DFT results

At the MACE-MPA-0 (machine-learned potential) level, InCu<sub>7</sub>O<sub>4</sub> (C2/m) shows an E<sub>f</sub> of -0.51 eV/atom.
According to GGA-PBEsol, beryllium incorporated on the aluminum sublattice in C54 RuAl<sub>2</sub> (on 1 of 32 sublattice sites) has a substitution energy of 0.95 eV.
At the HSE level, nitrogen incorporated on the oxygen sublattice (next to 1 Hf, 2 La and 1 Sr) in SrLa<sub>2</sub>HfO<sub>6</sub> (R3) (on 1 of 18 sublattice sites) shows a substitution energy of 5.61 eV.
At the DFT-LDA level, the (001) face of NbNi<sub>3</sub> (Pmmn) (slab thickness = 13.5 Å) shows a workfunction of 4.52 eV.